Calculated properties

Compound & Functional & Remark & Result & lab value \\
\hline
hexagonal palladium monotelluride (101̄0) grown on cubic trivanadium silicide (110) & r2SCAN+rVV10 & - & work of separation 3.60 J m⁻²; d_min (film–substrate) 2.47 Å; ΔΦ (PdTe relative to V₃Si) 1.08 eV & - \\
tetragonal CdZnTe₂(100) [zincblende (110)] grown on rhombohedral calcium cyanamide (011̄2) & r2SCAN+rVV10 & - & work of separation 0.346 J m⁻²; d_min (film–substrate) 2.07 Å; interface dipole 0.939 eV & - \\
Fm-3m La(111) on Immm Ti3B4(001) & r2SCAN+rVV10 & - & work of separation 2.37 J m⁻²; d_min (film–substrate) 2.96 Å; ΔΦ (La relative to Ti₃B₄) -0.433 eV & - \\
hexagonal beryllium(0001) grown on cubic hafnium nitride (100) & r2SCAN+rVV10 & - & work of separation 2.56 J m⁻²; d_min (film–substrate) 1.83 Å; ΔΦ (Be relative to HfN) 3.22 eV & - \\
orthorhombic Ag₃Sn(100) grown on hexagonal ScAl₃C₃(0001) & r2SCAN+rVV10 & this method failed a lab check: work of separation & work of separation 1.68 J m⁻² & - \\
hexagonal cobalt(101̄1) grown on trigonal MgBe₂N₂(101̄1) & r2SCAN+rVV10 & this method failed a lab check: work of separation & work of separation 1.75 J m⁻² & - \\
silver(001)/baddeleyite-type zirconia(111) interface & r2SCAN+rVV10 & this method failed a lab check: a work of adhesion's change between two substrates & work of separation 0.710 J m⁻²; adhesion work (no more than twice the surface energy of the metal) 0.706 J m⁻²; contact angle 117 deg & Ag on ZrO2: work of adhesion = 0.43 J/m² (liquid metal) \\
P63/mmc Tl(0001) on Pnnm InS(101) & r2SCAN+rVV10 & this method failed a lab check: work of separation & work of separation 0.632 J m⁻² & - \\
orthorhombic dicalcium silicate (110) grown on monoclinic bismuth vanadate (110) & r2SCAN+rVV10 & - & work of separation 1.15 J m⁻²; d_min (film–substrate) 2.19 Å; interface dipole -2.27 eV & - \\
cubic TbNiSb(110) grown on orthorhombic calcium sulfate (100) & r2SCAN+rVV10 & - & work of separation 0.998 J m⁻²; d_min (film–substrate) 2.31 Å; interface dipole 0.149 eV & - \\
fcc copper(110) grown on rhombohedral KHoS₂(101̄4), coincidence cell 2 & r2SCAN+rVV10 & this method failed a lab check: work of separation & work of separation 1.05 J m⁻² & - \\
P6/mmm MgB2(10-11) on P42/mnm RuO2(110) & r2SCAN+rVV10 & - & work of separation 3.28 J m⁻²; d_min (film–substrate) 1.40 Å; ΔΦ (MgB₂ relative to RuO₂) -1.93 eV & - \\
cubic iridium(100) grown on monoclinic strontium metaniobate (010), coincidence cell 4 & r2SCAN+rVV10 & this method failed a lab check: work of separation & work of separation 1.43 J m⁻² & - \\
hexagonal La₁₀Si₈O₃(101̄0) grown on tetragonal barium titanate (210) & r2SCAN+rVV10 & this method failed a lab check: work of separation & work of separation 1.61 J m⁻² & - \\
hexagonal Nb₃S₄(101̄0) grown on cubic nickel monoaluminide (110) & r2SCAN+rVV10 & - & work of separation 1.50 J m⁻²; d_min (film–substrate) 2.40 Å; ΔΦ (Nb₃S₄ relative to NiAl) -1.23 eV & - \\
nickel(001)/ZrO2-ended barium zirconate (001) interface & r2SCAN+rVV10 & this method failed a lab check: a work of adhesion's change between two substrates & work of separation 1.54 J m⁻²; adhesion work (no more than twice the surface energy of the metal) 1.54 J m⁻²; contact angle 118 deg & - \\
orthorhombic nickel germanide (101) grown on fcc gold(111) & r2SCAN+rVV10 & - & work of separation 2.46 J m⁻²; d_min (film–substrate) 2.51 Å; ΔΦ (NiGe relative to Au) -0.547 eV & - \\
tetragonal copper aluminum disulfide (110) grown on orthorhombic tantalum(V) nitride (001) & r2SCAN+rVV10 & - & work of separation 1.71 J m⁻²; d_min (film–substrate) 1.87 Å; interface dipole 1.85 eV & - \\
hexagonal niobium diselenide (0001) grown on fcc lead(111) & r2SCAN+rVV10 & - & work of separation 0.952 J m⁻²; d_min (film–substrate) 2.96 Å; ΔΦ (NbSe₂ relative to Pb) 2.13 eV & - \\
trigonal hafnium disulfide (0001) grown on cubic dysprosium oxide (110) & r2SCAN+rVV10 & - & work of separation 0.463 J m⁻²; d_min (film–substrate) 2.81 Å; interface dipole 0.682 eV & - \\
cubic cesium fluoride (100) grown on half-Heusler TmNiSb(110), coincidence cell 3 & r2SCAN+rVV10 & - & work of separation 0.719 J m⁻²; d_min (film–substrate) 2.10 Å; interface dipole -3.46 eV & - \\
cubic yttrium antimonide (100) grown on chalcopyrite zinc tin antimonide (100) & r2SCAN+rVV10 & this method failed a lab check: work of separation & work of separation 0.471 J m⁻² & - \\
Pm-3m TiTc(111) on Fm-3m Au(111), fit 2 & r2SCAN+rVV10 & - & work of separation 3.65 J m⁻²; d_min (film–substrate) 2.64 Å; ΔΦ (TiTc relative to Au) -1.47 eV & - \\
L12 VRh₃(110) grown on cubic zirconia(110) & r2SCAN+rVV10 & this method failed a lab check: work of separation & work of separation 2.88 J m⁻² & - \\
half-Heusler LiAlSi(110) grown on tetragonal copper gallium diselenide (101) & r2SCAN+rVV10 & - & work of separation 1.20 J m⁻²; d_min (film–substrate) 2.26 Å; interface dipole -0.368 eV & - \\
Cmcm ZrSi2(001) on I4/mmm HfH2(101) & r2SCAN+rVV10 & - & work of separation 2.15 J m⁻²; d_min (film–substrate) 2.11 Å; ΔΦ (ZrSi₂ relative to HfH₂) 0.536 eV & - \\
tetragonal Hf₅Te₄(110) grown on tetragonal zirconium silicon selenide (001) & r2SCAN+rVV10 & - & work of separation 0.897 J m⁻²; d_min (film–substrate) 2.74 Å; ΔΦ (Hf₅Te₄ relative to ZrSiSe) -1.42 eV & - \\
cubic yttrium nitride (100) grown on rhombohedral indium fluoride (101̄4) & r2SCAN+rVV10 & - & work of separation 1.47 J m⁻²; d_min (film–substrate) 2.19 Å; interface dipole -2.58 eV & - \\
orthorhombic BaPd(010) grown on cubic cadmium telluride (110) & r2SCAN+rVV10 & this method failed a lab check: work of separation & work of separation 1.18 J m⁻² & - \\
P63/mmc Ti2AlC(0001) on Pm-3m RbAu(110) & r2SCAN+rVV10 & this method failed a lab check: work of separation & work of separation 1.75 J m⁻² & - \\
I4/mmm In(101) on R-3m Bi3Se4(0001) & r2SCAN+rVV10 & - & work of separation 0.461 J m⁻²; d_min (film–substrate) 3.08 Å; ΔΦ (In relative to Bi₃Se₄) -0.729 eV & - \\
tetragonal tantalum dioxide (100) grown on hexagonal copper aluminum oxide (112̄0) & r2SCAN+rVV10 & this method failed a lab check: work of separation & work of separation 1.58 J m⁻² & - \\